Computed values

formula & space group & method & highest LO frequency of the IR-active modes [cm-1] \\
\hline
Ca4MnF10 & R-3m & r2SCAN+U and HSE06 & 480 \\